{"compound": "Ru5Rh(10-10) slab", "space_group": "R32", "system": "8.1-Å-thick slab", "method": "HISS", "work function φ [eV]": 4.32}
{"compound": "MgCoGa2(010) slab", "space_group": "P21/c", "system": "7.1-Å-thick slab", "method": "DFT-LDA", "work function φ [eV]": 4.66}
{"compound": "BiSb3Se4Te2", "system": "P_Te (next to 1 Bi and 5 Sb) in a sheet, 1 of 4 replaced", "method": "LAK", "remark": "doubtful", "work function φ [eV]": 5.66}
{"compound": "LaPt3Al2(110) slab", "space_group": "Cmcm", "system": "19.0-Å-thick slab", "method": "SCAN+rVV10", "work function φ [eV]": 3.88}
{"compound": "Fe2Al(110) slab", "space_group": "I41/amd", "system": "5.0-Å-thick slab", "method": "r2SCAN meta-GGA", "work function φ [eV]": 4.13}
{"compound": "Zr2VS4Te2", "system": "Cl substituting for Te (next to 2 V and 1 Zr) in a sheet, 1 in 6", "method": "GGA-PBEsol", "remark": "doubtful", "work function φ [eV]": 5.32}
{"compound": "LaScZn2", "space_group": "P4/mmm", "system": "(110) surface, 7.3 Å film", "method": "GGA-PBEsol", "work function φ [eV]": 3.40}
{"compound": "YRh2PdGa4(11-20) slab", "space_group": "R-3m", "system": "8.4-Å-thick slab", "method": "GGA-PBEsol", "work function φ [eV]": 4.43}
{"compound": "Sr2Zn6Ga3(10-10) slab", "space_group": "P-62m", "system": "20.0-Å-thick slab", "method": "r2SCAN+D3(BJ)-ATM", "work function φ [eV]": 3.22}
{"compound": "CeSb(001) slab", "space_group": "Fm-3m", "system": "6.3-Å-thick slab", "method": "PBEsol+SOC", "work function φ [eV]": 3.66}
{"compound": "NbSe5", "space_group": "Cmcm", "system": "2D form, 3-layer", "method": "HISS", "remark": "doubtful", "work function φ [eV]": 4.44}
{"compound": "YTaN2(10-10) slab", "space_group": "R-3m", "system": "4.6-Å-thick slab", "method": "r2SCAN+SOC", "work function φ [eV]": 3.47}